Calculated properties

* reconstructed β-Si₃N₄(0001) without any termination, one impact of a neutral 25 eV H atom, normal impact, in-plane distance from the aim point 1.78 Å for N (depth 0.8 Å) and 0.46 Å for Si (depth 1.9 Å), sample at 0 K, depths referenced to the topmost host atom, negative outward: r2SCAN molecular dynamics (remark: one trajectory, not a mean) kinetic energy carried by the projectile 0.1 fs into the trajectory 25.06 eV, kinetic energy carried by the projectile 1 fs into the trajectory 25.09 eV, kinetic energy carried by the projectile 1.9 fs into the trajectory 24.98 eV, kinetic energy carried by the projectile 2.9 fs into the trajectory 24.21 eV, kinetic energy carried by the projectile 3.8 fs into the trajectory 16.27 eV, kinetic energy carried by the projectile 4.4 fs into the trajectory 8.26 eV
* m-HfO₂, Hᵢ–Ta_Hf center, total magnetic moment 0 μB for q = +2 and 1 μB for q = +1, metastable configuration at q = +1: HSE06 hybrid DFT (remark: one charge is never the lowest (negative U); the pair isn't bound at some charges) mass-weighted structural difference ΔQ = (Σ mi ΔR_i²)^½ between charge states +2 and +1 1.31 amu^½ Å, peak atomic displacement for the +2/+1 charge-state pair 0.12 Å
* amorphous Al2O3 on amorphous InGaZnO4, O atom (bonded to 2 Ga at 1.83 to 2.12 Å and 2 Zn at 2.00 to 2.03 Å; 1.8 Å from the defect's centre; 3.8 Å into the amorphous InGaZnO4 from the interface) at an O vacancy (charge +2; 3.9 Å into the amorphous InGaZnO4 from the interface) in a stack: HSE06 hybrid DFT (remark: one small model of the interface; includes a wider rearrangement of the stack; an unsure alignment) oxygen partial atomic charge (IAO scheme, ground state) -1.01 e
* CH₃CH₂O on EtCp-precovered Ir(111) (1.9 EtCp/nm²), periodic surface cell of 1.61 square nanometres: rev-vdW-DF2 (remark: this method missed its lab check on clean surfaces) formation energy E_f with respect to gaseous CH₄, H₂O and H₂ 1.52 eV
* AlRu in No. 221, random substitution of aluminum by tantalum, 11.8 defects per 100 lattice sites, i.e. 24% of the Al sublattice: DFT (PBEsol) typical Ta–Ta nearest-neighbor distance 3.12 Å, typical dNN(Ta→Al) 2.97 Å, typical dNN(Ta→Ru) 2.58 Å, typical Al–Al nearest-neighbor distance 2.97 Å, typical dNN(Al→Ru) 2.58 Å, typical Ru–Ru nearest-neighbor distance 2.97 Å
* interstitial N₂ in amorphous In-Ga-O (In:Ga = 2:1), averaged over sites neighbouring voids: HISS + transition-state theory with r2SCAN prefactors (remark: a learned potential made the glass; not checked against measurements; a lower hop is often missed; one hop doesn't show how mobile it is) log10 of the lowest-barrier hop's rate per second, charge 0, N₂ moving to another site, at 100 °C -18.2, log10 of the lowest-barrier hop's rate per second, charge 0, N₂ moving to another site, at 250 °C -9.4, log10 of the lowest-barrier hop's rate per second, charge 0, N₂ moving to another site, at 400 °C -4.6
* gas-phase dissociative ionization e⁻ + VO(OEt)3 → VO(OEt)2⁺ + OEt + 2 e⁻: B2GP-PLYP-D3(BJ)//ωB97X-D3(BJ) (remark: not checked against measurements; a structure keeps a stray imaginary mode) thermodynamic energy threshold E_thr at 0 K 11.38 eV
* α-cristobalite SiO2(101) with 4.9 F per nm², ligand transfer F* + CH3OH → OCH3* + HF, which hands OCH3 to a top Si atom (originally bonded to 3 O and 1 F), 1.63 nm² cell: transition-state theory on ωB97M-V//r2SCAN+rVV10 with a CCSD(T) cluster correction (remark: r2SCAN+rVV10 missed its lab check on barriers) log10 r (r in s⁻¹ per free site) from the gas phase at 1 Torr, 150 °C -9.7, log10 r (r in s⁻¹ per free site) from the gas phase at 1 Torr, 250 °C -7.6, log10 r (r in s⁻¹ per free site) from the gas phase at 1 Torr, 350 °C -6.2, log10 of the rate coefficient in s⁻¹ for crossing the activation barrier from the adsorbed state, 150 °C -3.6, log10 of the rate coefficient in s⁻¹ for crossing the activation barrier from the adsorbed state, 250 °C -0.7, log10 of the rate coefficient in s⁻¹ for crossing the activation barrier from the adsorbed state, 350 °C 1.3
* MgZn3Se4 in P-43m, Co on Mg's site, an ordered alloy, with the pure elements as reservoirs: HSE06 hybrid DFT (remark: a hybrid suits this metal reservoir poorly; not checked against measurements) energy of defect formation with the Fermi level at the gap centre 1.16 eV, equilibrium charge state for a mid-gap Fermi level 0.00 e, formation energy in the 0 charge state with the Fermi level at the valence band maximum 1.16 eV
* amorphous oxide with a metal composition of In:Ga:Zn = 3:1:1, O atom (bonded to 4 In at 2.05 to 2.22 Å), pristine, quenched model 7: r2SCAN meta-GGA (remark: such values missed their lab check; a learned potential made the glass) NQCC C_Q for ¹⁷O -2.44 MHz, η (EFG) 0.40
* 90° ferroelectric domain wall lying in the (011) plane of Pca2_1 Hf₀.₅Zr₀.₅O₂ in the head-to-tail configuration, a twin that exchanges b and c, by the operation (a,c,-b), cations ordered in planes that alternate along a: r2SCAN+rVV10 mean Hf bond length inside a domain 2.144 Å, mean Zr bond length inside a domain 2.159 Å, mean Hf bond length at the domain wall 2.168 Å, mean Zr bond length at the domain wall 2.162 Å, avg. Zr bond length, DW migration TS 2.183 Å, avg. Hf bond length, DW migration TS 2.178 Å
* reaction Cu(hfac)(cod)* → Cu(CF3C(O)CC(CF3)O)(cod)* + H* on Al-terminated θ-CuAl2(001) precovered with 3.8 CH3 per nm², 1.83 nm² cell, cod: 1,5-cyclooctadiene, hfac: hexafluoroacetylacetonate: harmonic transition-state theory on rev-vdW-DF2 (remark: this method missed its lab check on clean surfaces' barriers; the surface itself rearranges; the search may have missed a lower arrangement of the layer; may be too fast, as any rise to the separated fragments isn't counted) base-10 logarithm of the reaction probability per incident gas molecule at 300 °C, if not blocked by the layer 0.0